Computed values

| compound | case | method | remark | O 1s XPS binding energy shift (initial-state approximation) referenced to the mean of all O sites in the defect-free film [eV] | initial-state oxygen 1s core-electron binding energy minus that of the same atom without the defect [eV] |
|---|---|---|---|---|---|
| amorphous InGaZnO4 generated with a cooling rate of 270 K/ps | O atom (bonded to 2 In and 2 Zn; 3.14 Å from the defect) at an O vacancy holding two H (charge +2; as one H on metal and a hydroxyl; the missing O was bonded to 3 Zn; nearest metals Zn at 1.8 Å, Zn at 2.2 Å, Zn at 2.5 Å, Zn at 3.2 Å and In at 3.7 Å) | r²SCAN | not checked against measurements; a learned potential made the glass; without the cell's charged background, about 0.2 eV higher per unit of positive charge; with the core hole its sign may differ | 0.18 | 0.00 |
| glassy In2O3 | O atom (bonded to 4 In; 3.94 Å from the defect) at an O vacancy (charge +2; the missing O was bonded to 4 In; nearest metals In at 2.2 Å, In at 2.4 Å, In at 2.4 Å, In at 2.7 Å and In at 4.0 Å) | r²SCAN | not checked against measurements; a learned potential made the glass; without the cell's charged background, about 0.2 eV higher per unit of positive charge; with the core hole its sign may differ | 0.47 | -0.09 |
| amorphous indium-gallium oxide (1:1 In:Ga) | O atom (bonded to 1 In and 2 Ga; 3.80 Å from the defect) at an O vacancy holding one H (charge -1; as H on metal; the missing O was bonded to 3 In and 1 Ga; nearest metals In at 2.0 Å, Ga at 2.1 Å, In at 2.2 Å, In at 2.4 Å and Ga at 3.2 Å) | r²SCAN | not checked against measurements; a learned potential made the glass; it may ionize in a larger cell; metals trap two of the electrons, and in HSE06 such forms are almost never as stable as charge +1; without the cell's charged background, about 0.2 eV higher per unit of positive charge; with the core hole its sign may differ | -0.05 | -0.25 |
| amorphous oxide with a metal composition of In:Ga:Zn = 4:1:1 | O atom (bonded to 2 In and 1 Zn; 3.87 Å from the defect) at an O vacancy (charge 0; the missing O was bonded to 2 In, 1 Ga and 1 Zn; nearest metals Ga at 1.3 Å, In at 2.0 Å, In at 2.4 Å, Zn at 2.5 Å and In at 3.5 Å) | r²SCAN | not checked against measurements; a learned potential made the glass; with the core hole its sign may differ | -0.09 | -0.19 |
| amorphous oxide with a metal composition of In:Ga:Zn = 2:1:1 | O atom (bonded to 1 In and 2 Ga; 3.19 Å from the defect) at interstitial H (charge -1; as H on metal; nearest metals Zn at 1.7 Å, Zn at 1.8 Å, In at 2.1 Å, In at 3.1 Å and In at 3.3 Å) | r²SCAN | not checked against measurements; a learned potential made the glass; usually not the lowest form at this charge; without the cell's charged background, about 0.2 eV higher per unit of positive charge; with the core hole its sign may differ | -0.06 | 0.10 |
| amorphous oxide with a metal composition of In:Ga:Zn = 3:1:1 | O atom (bonded to 3 In; to 4 In without the defect; 2.57 Å from the defect) at an O vacancy holding two H (charge +2; as one H on metal and a hydroxyl; the missing O was bonded to 3 In; nearest metals In at 1.8 Å, In at 2.5 Å, In at 2.7 Å, Zn at 3.3 Å and In at 3.5 Å) | r²SCAN | not checked against measurements; a learned potential made the glass; without the cell's charged background, about 0.2 eV higher per unit of positive charge; with the core hole its sign may differ | 0.03 | -0.16 |
| amorphous In-Ga-Zn oxide (In:Ga:Zn = 2:2:1) | O atom (bonded to 1 In and 2 Zn; 3.23 Å from the defect) at interstitial H (charge -1; as a hydroxyl; nearest metals Zn at 2.4 Å, Zn at 2.5 Å, In at 2.8 Å, In at 2.9 Å and In at 2.9 Å) | r²SCAN | not checked against measurements; a learned potential made the glass; metals trap two of the electrons, and in HSE06 such forms are almost never as stable as charge +1; includes a lasting rearrangement of the glass; without the cell's charged background, about 0.2 eV higher per unit of positive charge; with the core hole its sign may differ | -0.71 | -0.09 |
| amorphous indium-zinc oxide (1:3 In:Zn) | O atom (bonded to 2 In and 1 Zn; 2.82 Å from the defect) at an O vacancy (charge 0; the missing O was bonded to 4 Zn; nearest metals Zn at 1.5 Å, Zn at 1.9 Å, Zn at 2.2 Å, Zn at 2.3 Å and Zn at 3.3 Å) | r²SCAN | not checked against measurements; a learned potential made the glass; includes a lasting rearrangement of the glass; with the core hole its sign may differ | -0.20 | 0.10 |